Formula	Symmetry	Case	Theory	Remark	Result
gaseous Fe(CO)4(NH3)	-	name: amminetetracarbonyliron	binary-encounter-Bethe (BEB) theory on G0W0 levels//ωB97X-D3(BJ)	not checked against measurements	total electron-impact ionization cross section at 8 eV 0.116 Å²; total electron-impact ionization cross section at 10 eV 0.695 Å²; total electron-impact ionization cross section at 12 eV 1.31 Å²; total electron-impact ionization cross section at 15 eV 2.29 Å²; total electron-impact ionization cross section at 20 eV 5.67 Å²; total electron-impact ionization cross section at 30 eV 11.6 Å²
amorphous indium zinc oxide with an atomic In:Zn ratio of 1:1	-	O atom (bonded to 1 In and 3 Zn; 2.86 Å from the defect) at an O vacancy (charge +2; the missing O was bonded to 4 In; nearest metals In at 2.6 Å, In at 2.7 Å, In at 2.7 Å, In at 2.8 Å and Zn at 3.4 Å)	r2SCAN meta-GGA	such values missed their lab check; a learned potential made the glass; includes a lasting rearrangement of the glass	quadrupole coupling C_Q of ¹⁷O -4.10 MHz; field-gradient asymmetry η 0.27
baddeleyite (zirconium(IV) oxide)	-	C substitutional on O (CO), O site with 3 Zr ligands, mean bond length 2.09 Å, net spin moment 1 μB when the charge is +5 and 0 μB when it is +4, metastable geometry at charge +4	DD-r2SCAN	it has rearranged away from the named sites; one charge is never the lowest (negative U); the host also self-traps holes; such barriers missed their lab check, and real ones can be far lower	classical capture barrier from the configuration-coordinate curves (hole capture at charge +4) 0.31 eV; Marcus capture barrier (hole capture at charge +4) 0.23 eV
the reaction CH3CH2I* → C2H5* + I* on Mo(110) precovered with 1.8 CH2CHCHCH2 per nm²	-	1.12 nm² cell	harmonic transition-state theory on rev-vdW-DF2	this method missed its lab check on clean surfaces' barriers; the layer has a lower arrangement that the search missed; any barrier to entering the layer is left out; the saddle is mainly another motion than the bond's breaking; further bonds break past the saddle	log10 of the reaction probability per collision from the gas (300 °C, if the layer doesn't block it) 0.0
amorphous gallium zinc oxide with an atomic Ga:Zn ratio of 1:1	-	Zn atom (neighbours O at 1.91, 1.95 and 2.04 Å; H at 1.60 Å; nearest metal Zn at 2.69 Å; 1.6 Å from the defect) at interstitial H (charge -1; as H on metal; nearest metals Zn at 1.6 Å, Zn at 1.7 Å, Ga at 2.8 Å, Ga at 3.3 Å and Zn at 3.4 Å)	r2SCAN ΔSCF	not checked against measurements; a learned potential made the glass; usually not the lowest form at this charge; includes a lasting rearrangement of the glass; without the cell's charged background, about 0.2 eV higher per unit of positive charge	core-level Zn 2p binding-energy shift (relative to its element's mean in the defect-free film) 0.09 eV
bare RuAl(110)	-	ordered monolayer of the thiol C11H24S (R-SH → RS* + ½ H2, R = undecyl), 3.19 molecules per nm², 2 per cell	optB88-vdW on rev-vdW-DF2 geometries	not checked against measurements; r2SCAN+rVV10's magnetism here may be an artefact; noisy by about 0.05 eV	work function of the uncoated surface 4.92 eV
bare amorphous Al2O3	-	C atom (in CH3; bonded to 3 H, and to Al of the surface) of reacted SiMe3(NMe2) (split into C4H12NSi (on Al and O) and CH3 (on Al)), coverage 0.90 per nm²	r2SCAN ΔSCF on r2SCAN+rVV10 geometries	its lab check passed, but had no case like this; one small patch, and a learned potential made the glass; other products may be lower	core-level C 1s binding energy (from the vacuum level of the adsorbate-free surface, calibrated to one measured line) 289.01 eV
w-aluminium nitride	-	O–C complex (ON–CN), charge -1, spin 1/2, about Cs symmetry, nucleus: Al with 4 N at 1.87 to 1.90 Å, 3.13 Å from the atom with the most spin, mean of 2 alike	r2SCAN on HSE06 geometries	this charge is never the stable one	quadrupole coupling eQVzz/h of ²⁷Al 1.87 MHz; net spin on the atom (in its Voronoi cell) 0.010 electrons
oxygen vacancy near the a-Al2O3/a-SiO2 interface	-	6.1 Å into the amorphous SiO2 from interface 1, total charge 0, reaction: among the atoms of Si-Si + a free H atom, a step that forms Si-H	r2SCAN meta-GGA	one path at one site in one model; may include a change elsewhere in the stack; the start is hardly a minimum; not checked against measurements	reaction energy (final less initial state) -3.44 eV
a-InGaZnO4 surface at a coverage of 6.9 OH/nm²	-	band of the bend of OH bonded to Ga (the lower in wavenumber of 2 such; one mode per cell) at the reacting site after the step O-H* + AlMe3 → O-AlMe2* + CH4, 1.2 nm² supercell	r2SCAN+rVV10	such values missed their lab check in r2SCAN+rVV10; one small patch, and a learned potential made the glass; the product may have lower forms	harmonic wavenumber 854 cm-1; harmonic wavenumber with D in place of H 622 cm-1
Pca2_1 Hf0.5Zr0.5O2 (110) slab in vacuum (8 cation layers)	-	[001] polar axis, layer-by-layer Hf/Zr ordering, peroxide-type O adsorption on both faces (1 added O per face per 37 Å²)	PBEsol on r2SCAN+rVV10 geometries	not checked against measurements	surface energy (mean of both faces, relative to the crystal and free O2 at 0 K) 1.57 J/m²; energy relative to the bulk monoclinic (P21/c) phase and free O2 at 0 K 507.0 meV per cation; energy of the crystal that it was cut from relative to the bulk monoclinic (P21/c) phase 55.8 meV per cation; energy change from the bare film (per O added as a peroxide, taking up O2, negative if favorable) -0.046 eV; magnitude of the difference between its faces' vacuum levels 0.01 eV
ZrSiO4	I41/amd	N on O's site next to N on O's site, charge -1, spin 1/2, about C1 symmetry, nucleus: Si with 3 O at 1.62 to 1.63 Å and 1 N at 1.71 Å, 1.71 Å from the atom with the most spin	DD-PBE0 on HSE06 geometries	this charge is never the stable one; the isotropic part lacks core polarization	isotropic ²⁹Si hyperfine coupling a 31.5 MHz; axial ²⁹Si hyperfine coupling b (A∥ = a + 2b) 1.07 MHz
second transition state in the aqueous oxidation of the Si-H bond of Si(SiH3)2(OH)-H (a cluster model of silicon) by H2O2	-	3 further explicit waters, etchant at 1 mol/L, multistep oxidation; at this point: H-O forms, Si-H breaks, O-O breaks and H transfer	ωB97M-V/SMD//B3LYP-D4	-	Si-H Wiberg bond order (bond to the leaving group) 0.56; intrinsic atomic orbital charge on the central Si 0.85 e; intrinsic atomic orbital charge on the leaving H -0.19 e
gaseous CuCp(NCMe)	-	name: (acetonitrile)(cyclopentadienyl)copper	B2GP-PLYP-D3(BJ)//ωB97X-D3(BJ)	not checked against measurements	anion vertical detachment energy (the anion is rearranged) 2.10 eV
gas-phase dissociative ionization e⁻ + RuH(iPr-amd)(CO)2 → Ru(iPr-amd)(CO)2⁺ + H + 2 e⁻	-	iPr-amd: N,N'-diisopropylacetamidinato	ωB97M-V//ωB97X-D3(BJ)	not checked against measurements; a ground state's spin is unsure	thermochemical threshold energy at 0 K 9.71 eV
the aqueous cleavage of the Si-N bond of SiF3-NHSi(CH3)3 (a cluster model of SiCN) by acid hydrolysis with H3O⁺	-	3 further explicit waters, etchant at 1 mol/L, an alternative to the lowest path found, associative path	ωB97M-V/SMD//B3LYP-D4	this method missed its lab check; probably too high, as the hydronium must stay beside the bond; ωB97M-V's Si-N barriers are far below those from measured etch rates	Gibbs energy barrier at 25 °C (largest rise from the reactants or any minimum reached first) 59.0 kJ/mol
reaction Ni(iPr-dad)2* → Ni(iPr-dad)* + iPr-dad* on Al-terminated Ni2Al3(10-11)	-	iPr-dad: 1,4-diisopropyl-1,4-diazabutadiene	harmonic transition-state theory on RPBE//rev-vdW-DF2	the path may rise further; only an estimate, as no saddle converged	log10 of the forward rate constant in s⁻¹ (200 °C) 6.8; log10 of the forward rate constant in s⁻¹ (300 °C) 7.7; log10 of the forward rate constant in s⁻¹ (400 °C) 8.4; log10 of the reaction probability per collision from the gas (300 °C) -11.2
Si-substituted Hf0.25Zr0.75O2 (monoclinic, P21/c) with a Si cation fraction of 6.25%	-	unstressed, disorder represented by a single Zr23Hf7Si2O64 quasirandom cell	DFT (PBEsol)	not checked against measurements	mean optical permittivity 5.09
zinc-blende InP	F-43m	Nb on In's site, in its lowest form at each charge	DD-r2SCAN	-	isotropic principal value of the elastic dipole (positive if it expands the crystal) (charge +2, Fermi level at the valence band top) 0.4 eV
amorphous indium gallium oxide with an atomic In:Ga ratio of 1:1	-	O atom (bonded to 1 In and 2 Ga at 1.86 to 2.17 Å), sample 5, generated by quenching, no defect introduced	HSE06 on r2SCAN geometries	such values missed their lab check; a learned potential made the glass	quadrupole coupling C_Q of ¹⁷O 4.76 MHz
N2H4* → NH2NH* + H* on Ru(0001) precovered with 2.9 CH2CHCH2/nm²	-	1.02 nm² surface supercell	harmonic transition-state theory on r2SCAN+rVV10//rev-vdW-DF2	the same calculation in rev-vdW-DF2 missed its lab check on clean surfaces' barriers; any barrier to entering the layer is left out	log10 of the reaction probability per collision from the gas (300 °C, if the layer doesn't block it) 0.0
luzonite AlAs4Ga3	-	F substitutional on As (FAs), alloy with an ordered atomic arrangement	r2SCAN with HSE06 band edges	-	highest stable charge 2 e
the reactant complex of the gas-phase ligand exchange Al(CH3CH(CH3)O)(CH3)2 + Ga(CH3)3 → Al(CH3)3 + Ga(CH3CH(CH3)O)(CH3)2	-	singlet	r2SCAN-D4//ωB97X-D3(BJ)	not checked against measurements	enthalpy at 298 K relative to the separated reactants -63.4 kJ/mol
polar orthorhombic (Pca21) HfO2 with Be on 3.12% of the cation sites and compensating vacancies on 1.56% of the O sites	-	(001) thin film, +2% epitaxial strain, one Hf31BeO63 SQS supercell, lowest unconstrained path found for ferroelectric switching of 32 f.u.	HSE06 on r2SCAN+rVV10 geometries	not checked against measurements; the path passes a structure below both polar states	switching barrier 15.5 meV per formula unit